DFT results

[r2SCAN meta-GGA] monoclinic HfO2 (space group P21/c), vacant O site (Va(O)), O sublattice position coordinated by 3 Hf atoms, mean separation 2.08 Å, total spin magnetization 0 μB (charge state +2), 1 μB (charge state +1) (remark: such energies were too low in their lab check): vertical emission energy for radiative electron capture at charge state +2 = 0.56 eV, vertical photoionization energy for electron emission from charge state +1 = 2.94 eV
[HSE06 hybrid DFT] wurtzite ZnO (space group P63mc), Fe-for-Zn substitution (Fe(Zn)), charge +1, spin 5/2, about C3v symmetry, nucleus: O with 4 Zn at 1.96 to 1.98 Å, 4.95 Å from the atom with the most spin, mean of 9 alike: ¹⁷O isotropic hyperfine coupling constant = -0.29 MHz, axial component of the ¹⁷O hyperfine tensor, (A∥ − A_iso)/2 = -0.17 MHz, nuclear quadrupole coupling constant of ¹⁷O = -0.30 MHz, η_EFG = 0.43, ∫(ρ↑ − ρ↓) dV over the atom's Voronoi cell = 0.003 electrons, local p-channel spin population (PAW-sphere projection) = 0.002 electrons
[ωB97X-D3(BJ)] the gas-phase silylation YCl3 + Si2H6 → Y(SiH3)Cl2 + SiH3Cl: length of the reacting Y–Cl bond in the first reactant = 2.43 Å, MBO of the reacting Y–Cl bond in reactant 1 = 1.02, Hirshfeld charge of Y in the first reactant = 0.87 e, second-reactant Si-Si bond length for the bond that reacts = 2.33 Å, Mayer bond order of the reacting Si–Si bond in the second reactant = 0.95, Si Hirshfeld charge (reaction site, second reactant) = 0.2 e
[B2GP-PLYP-D3(BJ)//ωB97X-D3(BJ)] gaseous AgMe, name: methylsilver (remark: not checked against measurements): VIE = 8.56 eV, adiabatic IE = 8.27 eV, electron affinity (vertical) = 0.39 eV, adiabatic electron affinity (AEA) = 0.45 eV, VDE (anion) = 0.47 eV
[HSE06 on r²SCAN geometries] InGaZnO4 (amorphous), Ga atom (bonded to 4 O at 1.80 to 1.92 Å), defect-free, melt-quenched sample 3 (remark: such values missed their lab check; a learned potential made the glass): ⁷¹Ga quadrupolar coupling constant C_Q = -31.9 MHz
[CCSD(T)//ωB97X-D3(BJ)] polar dissociation of an isolated HCHO molecule to HCO⁺ and H⁻ by electron impact (remark: not checked against measurements): thermochemical threshold Eth(0 K) = 11.13 eV
[LAK on r²SCAN geometries] amorphous mixed oxide of indium, gallium and zinc in the atomic proportions 1:1:2, In atom (neighbours O at 2.10, 2.10, 2.27 and 2.32 Å; nearest metal Zn at 2.84 Å; 1.92 Å from the defect) with the most spin in its sphere at an O vacancy (charge +1; the missing O was bonded to 1 In and 3 Zn; nearest metals Zn at 1.9 Å, In at 1.9 Å, Zn at 2.3 Å, Zn at 2.5 Å and Zn at 3.5 Å) (remark: not checked against measurements; a learned potential made the glass; the isotropic part lacks core polarization; this form is never the stable one in HSE06): A_iso(¹¹⁵In) = 3375 MHz, ¹¹⁵In hyperfine interaction along the principal axis of weakest coupling = 3286 MHz, ¹¹⁵In hyperfine interaction along the principal axis of second-strongest coupling = 3286 MHz, ¹¹⁵In hyperfine coupling tensor principal component (largest in magnitude) = 3551 MHz
[rev-vdW-DF2] adlayer of Me-amd on Ni-terminated δ-Ni2Si(100) (axes b < a < c), 1.05 nm² cell, Me-amd: N,N'-dimethylacetamidinate (remark: not checked against measurements; the surface itself rearranges; a forced packing, past saturation): coverage-dependent average formation energy per adsorbate, θ = 4.8 nm⁻², relative to CH4, NH3 and H2 in the gas phase = 4.30 eV
[optB86b-vdW] double-layer SnSe2 with a 180° interlayer rotation and atomic planes stacked AbC CbA from bottom to top, sites labeled bottom to top, uppercase for anions and lowercase for cations (remark: not checked against measurements; sensitive to the choice of valence shells): relative stacking energy (AbC AcB set to zero) = 107.40 meV per unit cell, interlayer spacing d (between the facing atomic planes) = 3.798 Å
[r²SCAN+rVV10] clean monoclinic ZrO2(-111) slab, Cl atom (in Cl2Hf; bonded to Hf, and to Zr of the surface) of the adsorbed product of the step HfCl3* → HfCl2* + Cl* (earlier: HfCl4 dissociates at its bond to Cl), 0.75 nm⁻² coverage (remark: the product may have lower forms): Cl-Hf bond distance = 2.53 Å, r(Cl_ads–Zr_surf) = 2.80 Å, height above the topmost non-hydrogen atom of the adsorbate-free surface = 1.4 Å
[a collision-limit estimate on ωB97M(2)//PBE0-D3(BJ)] the gas-phase reaction BiPh3 → BiPh2 + Ph (remark: not checked against measurements): upper bound on log10(k∞/s⁻¹) at 200 °C = -9.3, upper bound on log10(k∞/s⁻¹) at 300 °C = -4.1, upper bound on log10(k∞/s⁻¹) at 400 °C = -0.5
[PBEsol ΔSCF on r²SCAN+rVV10 geometries] a-SiO2 with OH coverage of 4.1 nm⁻², Hf atom (in C9H24HfN3; bonded to 3 N, and to O of the surface) of the adsorbed product of the step O-H* + Hf(NEtMe)4 → O-Hf(NEtMe)3* + HNEtMe, 0.69 nm⁻² coverage (remark: its lab check passed, but had no case like this; one small patch, and a learned potential made the glass; the surface is metastable, as it has a lower form; its calibration, in a metal, may not carry over; the product may have lower forms; less sure for a transition metal in a compound): Hf 4f7/2 core ionization energy (relative to the vacuum level of the surface with no adsorbate, calibrated using one experimental peak) = 20.87 eV